DFT results

* second transition state in the aqueous cleavage of the Ge-Si bond of Ge(OH)3-SiH3 (a cluster model of SiGe) by F⁻ with NH4⁺, 3 further explicit waters, etchant at 1 mol/L, its parts already together, associative path; at this point: Ge-Si breaks and H transfer: B3LYP-D4/C-PCM Ge-Si distance (bond to the leaving group) 3.524 Å, magnitude of the imaginary frequency 76 cm-1